Computed values

MgPb2SnSe4 (P-1), neutral Pb vacancy, 32-atom cell by HSEsol -> calculated largest gap near E_F 0.502 eV, calculated E_gap (HOMO-LUMO) 0.502 eV